r2SCAN meta-GGA gives an In atom (bonded to 6 O; to 5 O without the defect; 2.83 Å from the defect) at interstitial H (charge -1; as a hydroxyl; nearest metals In at 2.5 Å, In at 2.6 Å, In at 2.8 Å, In at 2.8 Å and In at 3.0 Å) in amorphous In2O3 (remark: not checked against measurements; a learned potential made the glass; it may ionize in a larger cell; metals trap two of the electrons, and in HSE06 such forms are almost never as stable as charge +1; includes a lasting rearrangement of the glass; without the cell's charged background, about 0.2 eV higher per unit of positive charge; with the core hole its sign may differ) an In 1s binding energy shift in the initial-state approximation, relative to the In mean in the pristine film of 0.08 eV and an initial-state ΔBE(In 1s) vs. the same atom without the defect of 0.13 eV.

r2SCAN meta-GGA gives an In atom (bonded to 6 O; 3.90 Å from the defect) at interstitial H (charge -1; as H on metal; nearest metals In at 1.8 Å, In at 1.9 Å, Zn at 2.2 Å, Zn at 3.5 Å and In at 3.5 Å) in In-Zn-O in the amorphous phase (In:Zn at. ratio 5:1) (remark: not checked against measurements; a learned potential made the glass; usually not the lowest form at this charge; without the cell's charged background, about 0.2 eV higher per unit of positive charge; with the core hole its sign may differ) an In 1s binding energy shift in the initial-state approximation, relative to the In mean in the pristine film of -0.11 eV and an initial-state ΔBE(In 1s) vs. the same atom without the defect of -0.02 eV.